{"compound": "hydroxylated α-Al2O3(0001) surface with 15.3 bridging OH groups per nm²", "system": "Al atom (bonded to C, and to 2 O of the surface) of intact adsorbed AlMe, coverage 0.73 per nm²", "method": "HSE06 ΔSCF on r²SCAN+rVV10 geometries", "remark": "not checked against measurements; at best metastable, as a reacted form is lower; a bond of the surface opens", "core-level Al 2p3/2 binding-energy shift (relative to Al bonded to C in gaseous AlMe) [eV]": -4.83}